DFT results

| formula | symmetry | system | method | surface energy [J/m2] |
|---|---|---|---|---|
| AuInI4 | P21/m | (11-1) surface | r2SCAN+rVV10 | 0.15 |